First-principles data

compound, system, method, remark, result
the reaction MoO2Br2* + Si* → MoO2Br* + SiBr* on Si-terminated Mo3Si(110) precovered with 8.9 Si per nm², 1.35 nm² cell, harmonic transition-state theory on rev-vdW-DF2, "this method missed its lab check on clean surfaces' barriers; the surface itself rearranges; only an estimate, as no saddle converged; may be too fast, as any rise to the separated fragments isn't counted", base-10 logarithm of the per-site forward rate constant in s⁻¹ at 200 °C and unit coverages 10.1; base-10 logarithm of the per-site forward rate constant in s⁻¹ at 300 °C and unit coverages 10.5; base-10 logarithm of the per-site forward rate constant in s⁻¹ at 400 °C and unit coverages 10.8
reaction OH* → H* + O* on Si-terminated tetragonal WSi2(112) precovered with 14.5 O per nm², cell cross-section 1.24 nm^2, harmonic transition-state theory on optB88-vdW//rev-vdW-DF2, "the same calculation in rev-vdW-DF2 missed its lab check on clean surfaces' barriers; the surface itself rearranges; the layer rearranges into a higher form than its reference, and a lower one may exist; the layer has a lower arrangement that the search missed; the layer rearranges into a lower form than its reference; may include a further rebuilding of the surface", "log10(k_1/s⁻¹), forward step, T = 200 °C -8.2; log10(k_1/s⁻¹), forward step, T = 300 °C -4.6; log10(k_1/s⁻¹), forward step, T = 400 °C -2.1"